Calculated properties

Q: What does r²SCAN give for substitutional C on an O site with added H near the amorphous Al2O3/amorphous InGa3Zn2O8 interface (5.9 Å from interface 1 on the amorphous InGa3Zn2O8 side) (remark: one site in one model; a metastable level in HSE06; the glass itself may hold the carrier; the passivant doesn't stay bonded at the defect; includes a wider rearrangement of the stack; the same calculation in HSE06 missed its lab check)?
A: The transition level above valence band of amorphous InGa3Zn2O8 (+4/+3) is 0.28 eV.

Q: What does RPBE on rescaled r²SCAN geometries give for the Ti-S pair (Ti on Ru's site and S on Ru's site) in Ru [P63/mmc] (96-site supercell) (remark: not checked against measurements; only an order of magnitude, with no vibrational entropy)?
A: The log10 of the equilibrium pairing constant (the pairs' concentration over the product of the lone atoms', all per host atom, in dilute solution at 100 °C) is 4.7 and the log10 of the equilibrium pairing constant (the pairs' concentration over the product of the lone atoms', all per host atom, in dilute solution at 400 °C) is 3.0.

Task: estimate the r²SCAN result for substitutional aluminum (Al_Zr) near the interface in an amorphous ZrO2-on-Al2O3 stack, both layers amorphous (at a depth of 1.3 Å in amorphous ZrO2 from interface 1, 7-fold coordinated by O) (remark: one site in one model; shallow levels aren't counted).
Answer: stable charge with the Fermi level at the VBM of amorphous ZrO2 2 e and stable charge with the Fermi level at the CBM of amorphous ZrO2 -1 e

Q: What does r²SCAN give for an O atom (bonded to 1 In, 1 Ga and 2 Zn; 3.48 Å from the defect) at interstitial H (charge +1; as a hydroxyl; nearest metals Zn at 2.4 Å, In at 2.6 Å, In at 2.7 Å, Zn at 2.9 Å and Zn at 3.0 Å) in amorphous In-Ga-Zn oxide (In:Ga:Zn = 1:1:2) (remark: not checked against measurements; a learned potential made the glass; without the cell's charged background, about 0.2 eV higher per unit of positive charge; with the core hole its sign may differ)?
A: The initial-state O 1s binding-energy shift (relative to its element's mean in the defect-free film) is 0.57 eV and the initial-state O 1s binding-energy shift (relative to the same atom without the defect) is 0.13 eV.

Q: What does r²SCAN molecular dynamics give for a primary Sb recoil in aluminium antimonide [F-43m, #216] (E_PKA = 10.9 eV, single run, coordination 4 Al, 144-atom box, 0 K, recoil angle ≈3° to [-1-1-1] and 3° to a PKA-to-neighbor bond vector, impact parameter b = 0.1 Å for Al 2.7 Å ahead)?
A: The number of vacant Al sites left is 1, the number of vacant Sb sites left is 0.00, the number of atoms left out of place (interstitial, shifted or on another element's site) is 1, the number of atoms that took a like atom's site is 0.00 and the final distance of the struck atom from its site is 0.3 Å.

Q: What does B3LYP-D4/C-PCM give for the second transition state in the aqueous cleavage of the Si-N bond of Si(NH2)2(OH)-N(SiH3)2 (a cluster model of silicon nitride) by F⁻ with NH4⁺ (3 further explicit waters, etchant at 1 mol/L, its parts already together, associative path; at this point: H transfer)?
A: The Si-N distance (bond to the leaving group) is 1.753 Å and the magnitude of the imaginary frequency is 996 cm-1.

Task: estimate the r²SCAN result for F on N's site with added H near the interface of Si3N4 on the polar faces of GaN (1.2 Å into the GaN from interface 1, the Ga face, (0001), of GaN against Si3N4) (remark: one site in one model; includes a wider rearrangement of the stack; its rebonding leaves an atom further out short of a bond; not checked against measurements).
Answer: binding energy (positive if bound) relative to a free H atom (charge 0 before and after) 0.79 eV

Task: estimate the r²SCAN result for rutile GeO2 (P42/mnm) with Sb on 2.08% of the Ge sites (7.5×10²⁰ cm⁻³) (periodic array of neutral dopants, at the undoped r2SCAN lattice) (remark: not checked against measurements).
Answer: mean linear lattice strain if the cell were freed 0.348 %, lattice strain along c if the cell were freed 0.436 %, lattice strain perpendicular to c if the cell were freed 0.303 %, linear lattice strain per dopant density 4.66 Å³ and calculated change in the band gap from the dopants' lattice strain alone -0.149 eV

Q: What does B3LYP-D4/C-PCM with no outer waters give for [In(C6H4O2)3]³⁻ in aqueous solution (distorted octahedral, singlet, ligand bound by 6 phenolic O; ligand, in any protonation state: catecholate)?
A: The zero-point energy is 675.8 kJ/mol and the coordination number of In is 6.

Q: What does RPBE//rev-vdW-DF2 give for the reaction Ni(PF3)4* → Ni(PF3)3* + PF3* on Al/Ni-terminated NiAl(110) precovered with 7.3 CH3 per nm² (1.64 nm² cell) (remark: the reactant is unbound in this method, so this means little)?
A: The activation barrier from the adsorbed reactant is 1.37 eV.

Q: What does HSE give for an O vacancy decorated with 2 F atoms in the interfacial region of GeO2 on Ge(001) (0.4 Å from interface 1 on the amorphous GeO2 side) (remark: one site in one model; not checked against measurements)?
A: The binding energy (positive if bound) relative to 2 free F atoms (charge 0 before and after) is 8.57 eV, the binding energy (positive if bound) relative to 2 free F atoms (Fermi level at the VBM of Ge) is 8.57 eV, the binding energy (positive if bound) relative to 2 free F atoms (Fermi level at mid-gap of Ge) is 8.57 eV and the binding energy (positive if bound) relative to 2 free F atoms (Fermi level at the CBM of Ge) is 8.57 eV.

Q: What does PBEsol (partly with r²SCAN force constants) + T-matrix and Boltzmann transport give for Cr on Ge's site in diamond-cubic Ge [Fd-3m] (neutral, 2 unpaired electrons, 1e20 defects/cm³) (remark: the same calculation in r2SCAN missed its lab check; leaves out scattering by the defect's spin or reorientation; from a small supercell, whose images affect the defect strongly; the host's gap nearly or wholly closes in this functional; sensitive to a small gap between the defect's levels)?
A: The lattice thermal conductivity at 300 K (with only the defect's mass change) is 48.8 W/(m K) and the lattice thermal conductivity at 300 K (with only the defect's force-constant change) is 30.0 W/(m K).

Q: What does HSE06 ΔSCF on r²SCAN geometries give for an O atom (neighbours Zn at 1.86 Å (which has 3 O), In at 2.07 Å (4 O), In at 2.11 Å (5 O); 2.5 Å from the defect) at an O vacancy holding one H (charge +1; as H on metal; the missing O was bonded to 3 In and 1 Ga; nearest metals Ga at 1.7 Å, In at 2.4 Å, In at 2.4 Å, In at 2.8 Å and Zn at 3.5 Å) in amorphous 5:1:6 indium-gallium-zinc oxide (remark: not checked against measurements; a learned potential made the glass; without the cell's charged background, about 0.2 eV higher per unit of positive charge)?
A: The core-level O 1s binding-energy shift (relative to its element's mean in the defect-free film) is 0.11 eV.

Task: estimate the r²SCAN+rVV10 result for wurtzite-type ZnO with lithium substituted on 8.33% and boron on 8.33% of the cation sites (fully relaxed, single Zn40Li4B4O48 SQS).
Answer: mean bond length of Zn 1.956 Å

Task: estimate the PBE0-D3(BJ) on a saddle from the learned potential OrbMol-v2 result for the gas-phase ligand exchange Pt(CH3)2(cod) + Al(N(CH3)2)3 → Pt(N(CH3)2)(CH3)(cod) + Al(N(CH3)2)2(CH3) (cod: 1,5-cyclooctadiene) (remark: not checked against measurements; DFT didn't confirm this saddle).
Answer: transition-state electronic energy relative to the separated reactants (singlet path) -4.7 kJ/mol

Q: What does HSE06 ΔSCF on r²SCAN+rVV10 geometries give for a C atom (in a molecule with no bond to the surface; bonded to H, C and S; one of 2 alike) of intact adsorbed thiophene on amorphous HfO2 with 6.7 OH per nm² (coverage 0.84 per nm²) (remark: not checked against measurements; one small patch, and a learned potential made the glass)?
A: The core-level C 1s binding-energy shift (relative to C bonded to H, C and S in gaseous thiophene) is -1.07 eV.

Task: estimate the rev-vdW-DF2 result for an ordered monolayer of the thiol C11H25NS (R-SH → RS* + ½ H2, R = 11-aminoundecyl) on clean Mo(110) single-crystal surface (remark: this kind of calculation missed its lab check).
Answer: packing density with the lowest energy per molecule (out of 3.58, 4.09 and 4.77) 3.58 molecules/nm²

Q: What does B3LYP-D4/C-PCM give for the TS3 structure for aqueous OH⁻ cleavage of the Si-Si bond of the silicon cluster model Si(SiH3)3-SiH3 (3 further explicit waters, etchant at 1 mol/L, associative path; at this point: H transfer)?
A: The Si-Si distance (bond to the leaving group) is 3.992 Å and the magnitude of the imaginary frequency is 818 cm-1.

Task: estimate the r²SCAN+rVV10 result for the band of the bend of OH bonded to Hf and Zr (mixed with the Hf-O stretch of O bonded to Hf and Zr; bend of OH bonded to Zr; the 2nd highest in wavenumber of 3 such; one mode per cell) at the reacting site after the step O-HfCl3* + H2O → O-HfCl2(OH)* + HCl (earlier: HfCl4 binds at O-H and loses Cl as HCl) on ZrO2(-111) (monoclinic, hydroxylated, 4.5 bridging OH/nm²) (cell area 1.3 nm²) (remark: such values missed their lab check in r2SCAN+rVV10; the product may have lower forms).
Answer: harmonic wavenumber 741 cm-1

Task: estimate the PBEsol at r²SCAN's lattice result for a P substitutional on Si neighboring a Ti substitutional on Hf in zircon-type hafnium(IV) silicate (orthorhombic C_2v center, charge q = 0).
Answer: mean distance from P to 4 O neighbours (for the defect's P) 1.547 Å

Q: What does RPBE//rev-vdW-DF2 give for Hf(NH2)I3 on Hf/N-terminated HfN(100) (remark: the same calculation in rev-vdW-DF2 missed its lab check)?
A: The formation energy (against Hf(s), HI(g), NH3(g) and H2(g)) is -7.08 eV.

Task: estimate the r²SCAN on HSE06 geometries result for a Co substitutional on Al in wurtzite aluminium nitride (charge -1, spin 3/2, about C3v symmetry, nucleus: N with 3 Al at 1.84 to 1.86 Å and 1 Co at 2.02 Å, 2.02 Å from the atom with the most spin, mean of 3 alike).
Answer: quadrupole coupling eQVzz/h of ¹⁴N 0.36 MHz and net spin on the atom (in its Voronoi cell) 0.082 electrons

Task: estimate the r²SCAN result for diamond-structure Si (Fd-3m) in which V replaces 0.781% of the atoms (N_V = 3.9×10²⁰ cm⁻³) (without spin-orbit coupling, periodic arrangement of neutral dopant atoms, undoped bulk r2SCAN cell dimensions) (remark: not checked against measurements; its carriers are neither clearly free nor bound).
Answer: shift of the valence band edge on doping (aligned at the host's cores) -0.011 eV, spectral weight kept by the valence band edge 87 %, share of the valence band edge on V 9.2 %, spin splitting of the valence band edge (minority minus majority) 0.090 eV, shift of the conduction band edge on doping (aligned at the host's cores) 0.037 eV and spectral weight kept by the conduction band edge 91 %

Q: What does LAK on r²SCAN geometries give for an O atom (bonded to 1 In, 1 Ga and 1 Zn at 1.79 to 2.10 Å) in amorphous 5:1:3 indium-gallium-zinc oxide (defect-free, melt-quenched sample 5) (remark: such values missed their lab check; a learned potential made the glass)?
A: The quadrupole coupling C_Q of ¹⁷O is 4.11 MHz.

Q: What does DD-PBE0 give for H_i in a-In-Ga-Sn-O (In:Ga:Sn = 4:1:1) (averaged across sites) (remark: a learned potential made the glass; not checked against measurements; leaves out levels buried in the valence band, so may be too shallow; some of its traps are shallow in r2SCAN, and may ionise in a larger cell)?
A: The filled Kohn-Sham defect level relative to the conduction band minimum (charge -1, as a hydroxyl beside two trapped electrons) is -1.35 eV.

Q: What does LAK on r²SCAN geometries give for an O atom (bonded to 1 In and 2 Ga at 1.83 to 2.09 Å) (the highest in coupling of 3 such) in In-Ga-O in the amorphous phase (In:Ga at. ratio 1:2) (defect-free, melt-quenched sample 6) (remark: such values missed their lab check; a learned potential made the glass)?
A: The quadrupole coupling C_Q of ¹⁷O is 5.36 MHz.

Task: estimate the r²SCAN with HSE06 band edges result for N on P's site in InAlP2 [P-4m2] (remark: a charge may not be stable; a further charge may be stable).
Answer: highest stable charge 0.00 e and lowest stable charge -2 e

Q: What does r²SCAN give for an O atom (bonded to 3 Ga; 3.87 Å from the defect) at an O vacancy with one H 2.2 Å away (charge -1; as H on metal; the missing O was bonded to 3 Ga; the metals nearest to the vacant site are Ga at 1.5 Å, Ga at 1.6 Å, Ga at 2.2 Å, In at 3.2 Å and Ga at 3.4 Å) in In-Ga-O in the amorphous phase (In:Ga at. ratio 1:5) (remark: not checked against measurements; a learned potential made the glass; metals trap two of the electrons, and in HSE06 such forms are almost never as stable as charge +1; without the cell's charged background, about 0.2 eV higher per unit of positive charge; with the core hole its sign may differ)?
A: The initial-state O 1s binding-energy shift (relative to its element's mean in the defect-free film) is 0.74 eV and the initial-state O 1s binding-energy shift (relative to the same atom without the defect) is 0.01 eV.

Q: What does DD-r²SCAN give for a Ca substitutional on Ga neighboring a Si substitutional on Ga in hexagonal gallium mononitride (total magnetic moment 1 μB for q = +1 and 0 μB for q = 0) (remark: such values missed their lab check)?
A: The effective phonon energy (charge +1, along the +1/0 configuration coordinate) is 32 meV, the relaxation energy (charge 0, from the geometry of charge +1) is 0.68 eV, the Huang Rhys factor (charge 0, from the geometry of charge +1) is 17, the effective phonon energy (charge 0, along the +1/0 configuration coordinate) is 35 meV and the emission width at 0 K (electron capture at charge +1) is 0.42 eV.

Q: What does HSE give for interstitial H near the interface of SiO2 on GaN(1-100) (3.3 Å into the amorphous SiO2 from interface 1, bonded to 1 O at charge +1, bonded to 1 Si at charge -1, Fermi level at the VBM of GaN, against H2 molecules) (remark: one site in one model; its depth differs with its charge; not checked against measurements)?
A: The formation energy (charge +1) is -2.45 eV.

Q: What does r²SCAN with half a core hole give for an O atom (of a hydroxyl; neighbours In at 2.16 Å (which has 6 O), In at 2.22 Å (5 O), Zn at 2.28 Å (5 O); H at 0.964 Å; 0.96 Å from the defect) at interstitial H (charge +1; as a hydroxyl; nearest metals In at 2.7 Å, In at 2.8 Å, Zn at 2.8 Å, Zn at 2.8 Å and Ga at 3.1 Å) in amorphous 2:1:3 indium-gallium-zinc oxide (remark: such values missed their lab check; a learned potential made the glass; includes a lasting rearrangement of the glass)?
A: The shift of the onset of the O K-edge absorption (relative to the same atom without the defect) is 2.09 eV and the shift of the centroid of the O K-edge absorption (relative to the same atom without the defect) is 1.69 eV.

Q: What does r²SCAN+rVV10 give for Pd_2/H:Si(100)-(2×1), each dimer atom singly H-capped (best structure found, including reacted configurations) (remark: this method missed its lab check; an atom lies within the surface; it reacts with the surface, and a lower structure may well be missing)?
A: The binding energy per atom against isolated adatoms (positive if bound) is -0.05 eV and the binding energy per atom against free atoms (positive if bound) is 4.01 eV.